PdPtCs4 (R-3m) / DFT (PBEsol) (remark: doubtful) / harmonic mean of the directional hole effective masses 3.282 m₀